When Au$_{2}$GaSn$_{8}$ [C2/m, monoclinic] is calculated with r2SCAN, the enthalpy of formation is 0.1 eV/atom.
When Ca$_{2}$PdIn$_{3}$ [Pmm2, orthorhombic] is calculated with r2SCAN, the density of states at the Fermi level is 0.40 per eV per atom.